DFT results

Formula & Space group & System & Functional & Remark & Product ρλ of resistivity and mean free path (constant mean free path, along a) [×10⁻¹⁶ Ω m²] & Product ρλ of resistivity and mean free path (constant mean free path, along b) [×10⁻¹⁶ Ω m²] & Product ρλ of resistivity and mean free path (constant mean free path, along c) [×10⁻¹⁶ Ω m²] & Product ρλ of resistivity and mean free path (constant mean free path, averaged over directions) [×10⁻¹⁶ Ω m²] \\
\hline
Ca$_{2}$Pt$_{2}$Cd & Immm, No. 71 & - & DFT (PBEsol) & not checked against measurements & 11.1 & 14.0 & 20.7 & 14.3 \\
Lu2Ni2In & Cmmm & with the a axis shorter than b & TASK & not checked against measurements & 9.46 & 30.0 & 11.3 & 13.2 \\
Pd$_{2}$In & Pnma, No. 62 & - & DFT (PBEsol) & not checked against measurements & 23.9 & 11.1 & 9.85 & 12.8 \\